Computed values

1. uranium neptunium oxide (UNpO₄) in #166: r²SCAN+U shifted to the HSE06 gap refractive index in the long-wavelength limit 2.41, ε_∞ 5.81, index of refraction at 589 nm 3.09, double refraction at long wavelengths 0.099, refractive-index anisotropy at 589 nm 0.815, lowest photon energy with direct absorption coefficient α_dir ≥ 1 μm⁻¹ 1.89 eV
2. IrAsP in #14: r²SCAN shifted to the HSE06 gap refractive index in the long-wavelength limit 3.93, ε_∞ 15.5, index of refraction at 589 nm 4.69, double refraction at long wavelengths 0.079, refractive-index anisotropy at 589 nm 0.587, lowest photon energy with direct absorption coefficient α_dir ≥ 1 μm⁻¹ 1.76 eV
3. copper magnesium palladium oxide (CuMgPdO₄) in #74: r²SCAN shifted to the HSE06 gap refractive index in the long-wavelength limit 2.35, ε_∞ 5.50, index of refraction at 589 nm 2.50, double refraction at long wavelengths 0.089, refractive-index anisotropy at 589 nm 0.075, lowest photon energy with direct absorption coefficient α_dir ≥ 1 μm⁻¹ 2.76 eV
4. Bi2CuTiO6 in P21/c: r²SCAN shifted to the HSE06 gap refractive index in the long-wavelength limit 2.49, ε_∞ 6.19, index of refraction at 589 nm 2.61, double refraction at long wavelengths 0.113, refractive-index anisotropy at 589 nm 0.153, Abbe number V_d 14
5. lanthanum beryllium aluminum sulfide (La₃BeAlS₇) in #173: r²SCAN shifted to the HSE06 gap refractive index in the long-wavelength limit 2.47, ε_∞ 6.12, index of refraction at 589 nm 2.61, double refraction at long wavelengths 0.041, refractive-index anisotropy at 589 nm 0.050, Abbe number V_d 14
6. C₁₄H₁₄N₂O₄ in #2: r²SCAN+rVV10 shifted to the HSE06 gap refractive index in the long-wavelength limit 1.76, ε_∞ 3.09, index of refraction at 589 nm 1.80, double refraction at long wavelengths 0.420, refractive-index anisotropy at 589 nm 0.471, Abbe number V_d 25
7. MgBr₂·4H₂O in #14: r²SCAN+rVV10 shifted to the HSE06 gap refractive index in the long-wavelength limit 1.61, ε_∞ 2.61, index of refraction at 589 nm 1.63, double refraction at long wavelengths 0.068, refractive-index anisotropy at 589 nm 0.071, Abbe number V_d 47
8. BaLaON in #29: r²SCAN shifted to the HSE06 gap refractive index in the long-wavelength limit 2.19, ε_∞ 4.79, index of refraction at 589 nm 2.32, double refraction at long wavelengths 0.054, refractive-index anisotropy at 589 nm 0.071, lowest photon energy with direct absorption coefficient α_dir ≥ 1 μm⁻¹ 2.76 eV
9. C14H10N2O in P-1: r²SCAN+rVV10 shifted to the HSE06 gap refractive index in the long-wavelength limit 1.89, ε_∞ 3.56, index of refraction at 589 nm 1.97, double refraction at long wavelengths 0.519, refractive-index anisotropy at 589 nm 0.618, Abbe number V_d 13
10. BaLa2Sc2O7 in P42/mnm: r²SCAN shifted to the HSE06 gap refractive index in the long-wavelength limit 2.02, ε_∞ 4.09, index of refraction at 589 nm 2.06, double refraction at long wavelengths 0.007, refractive-index anisotropy at 589 nm 0.006, Abbe number V_d 39
11. PbBrCl in Pnma: r²SCAN shifted to the HSE06 gap + SOC refractive index in the long-wavelength limit 2.38, ε_∞ 5.65, index of refraction at 589 nm 2.52, double refraction at long wavelengths 0.042, refractive-index anisotropy at 589 nm 0.052, Abbe number V_d 13
12. ZrSe₃ (zirconium triselenide) in #63: r²SCAN+rVV10 shifted to the HSE06 gap refractive index in the long-wavelength limit 3.10, ε_∞ 9.63, index of refraction at 589 nm 3.58, double refraction at long wavelengths 0.603, refractive-index anisotropy at 589 nm 0.853, lowest photon energy with direct absorption coefficient α_dir ≥ 1 μm⁻¹ 1.67 eV
13. Fe₄OF₇ in #8: r²SCAN+U shifted to the HSE06 gap refractive index in the long-wavelength limit 1.69, ε_∞ 2.86, index of refraction at 589 nm 1.80, double refraction at long wavelengths 0.179, refractive-index anisotropy at 589 nm 0.245, lowest photon energy with direct absorption coefficient α_dir ≥ 1 μm⁻¹ 2.15 eV
14. Bi₂Se₃ (bismuth triselenide) in #164: r²SCAN+rVV10 shifted to the HSE06 gap refractive index in the long-wavelength limit 3.90, ε_∞ 15.2, index of refraction at 589 nm 5.40, double refraction at long wavelengths 0.196, refractive-index anisotropy at 589 nm 1.024, lowest photon energy with direct absorption coefficient α_dir ≥ 1 μm⁻¹ 1.38 eV; vs measured: Bi2Se3 (R-3m): electronic permittivity 29 (in the basal plane)
15. Mn₄(P₄O₁₃)(PO₄)(P₂O₇) in #2: r²SCAN+U shifted to the HSE06 gap refractive index in the long-wavelength limit 1.83, ε_∞ 3.34, index of refraction at 589 nm 1.97, double refraction at long wavelengths 0.103, refractive-index anisotropy at 589 nm 0.183, lowest photon energy with direct absorption coefficient α_dir ≥ 1 μm⁻¹ 2.20 eV
16. Eu(SO₄)(OH) in #14: r²SCAN shifted to the HSE06 gap refractive index in the long-wavelength limit 1.80, ε_∞ 3.23, index of refraction at 589 nm 1.87, double refraction at long wavelengths 0.036, refractive-index anisotropy at 589 nm 0.048, Abbe number V_d 9.9